DFT results

K4CoO4 (P42/nmc); r2SCAN+U; 298 K rms displacement ⟨u_c²⟩^(1/2) of potassium atoms 0.140 Å; rms displacement of K perpendicular to c at 298 K 0.133 Å; 298 K rms displacement ⟨u_c²⟩^(1/2) of cobalt atoms 0.097 Å; rms displacement of Co perpendicular to c at 298 K 0.099 Å; 298 K rms displacement ⟨u_c²⟩^(1/2) of oxygen atoms 0.139 Å; rms displacement of O perpendicular to c at 298 K 0.126 Å
rhombohedral La3YS6 (No. 148); r2SCAN+rVV10; 298 K rms displacement ⟨u_c²⟩^(1/2) of lanthanum atoms 0.105 Å; rms displacement of La perpendicular to c at 298 K 0.096 Å; 298 K rms displacement ⟨u_c²⟩^(1/2) of yttrium atoms 0.104 Å; rms displacement of Y perpendicular to c at 298 K 0.095 Å; 298 K rms displacement ⟨u_c²⟩^(1/2) of sulfur atoms 0.123 Å; rms displacement of S perpendicular to c at 298 K 0.103 Å
YAgSeS (P21); DFT (r2SCAN); Se rms displacement from equilibrium along a, ⟨u_a²⟩^(1/2), at 298 K 0.100 Å; RMS atomic displacement (Se, b axis, 298 K) 0.100 Å; 298 K rms displacement ⟨u_c²⟩^(1/2) of selenium atoms 0.098 Å; S rms displacement from equilibrium along a, ⟨u_a²⟩^(1/2), at 298 K 0.100 Å; RMS atomic displacement (S, b axis, 298 K) 0.099 Å; 298 K rms displacement ⟨u_c²⟩^(1/2) of sulfur atoms 0.101 Å
BeSiAsP (I212121); DFT (r2SCAN); Be rms displacement from equilibrium along a, ⟨u_a²⟩^(1/2), at 298 K 0.088 Å; RMS atomic displacement (Be, b axis, 298 K) 0.088 Å; 298 K rms displacement ⟨u_c²⟩^(1/2) of beryllium atoms 0.088 Å; Si rms displacement from equilibrium along a, ⟨u_a²⟩^(1/2), at 298 K 0.074 Å; RMS atomic displacement (Si, b axis, 298 K) 0.074 Å; 298 K rms displacement ⟨u_c²⟩^(1/2) of silicon atoms 0.074 Å